DFT results

compound; case; functional; remark; average minority-spin Mn d-level energy in the conduction band above the valence-band edge [eV]; lowest energy of the minority-spin Mn d-like level lying in the conduction band, measured from the valence-band maximum [eV]; upper edge of the minority-spin Mn d resonance in the conduction band relative to the VBM [eV]; occupancy of the minority-spin Mn d level in the conduction band [%]; minority-spin Mn d conduction-band level weight on Mn [%]
R3m-phase InGaZnO₄ doped on the In site at Mn/(Mn + In) = 11.1 at.% (1.4×10²¹ Mn atoms/cm³); crystal with Ga and Zn in separate layers, periodic array of neutral dopants, at the undoped r2SCAN lattice, no spin-orbit coupling; HSE06 on r²SCAN geometries; not checked against measurements; 5.88; 5.27; 6.99; 0.0; 68
Ga-site-doped GaN (P63mc, [Mn]/([Mn]+[Ga]) = 2.78%, N_Mn = 1.2×10²¹ cm⁻³); periodic array of neutral dopants, at the undoped r2SCAN lattice, site symmetry 3m, no spin-orbit coupling; LAK on r²SCAN geometries; not checked against measurements; 4.22; 3.97; 4.81; 0.0; 76